Calculated properties

Compound  Method  Remark  W_sep [J m-2]
cubic TiC (100) on cubic RbHgF3 (100)  r2SCAN+rVV10  this method failed a lab check: work of separation  1.97